{"formula": "SiO2 (ATS topology) at T = 360 K and p = 8 bar", "xc": "PBE-D3(BJ)", "ΔE vs. quartz [kJ/mol per T]": 10.2}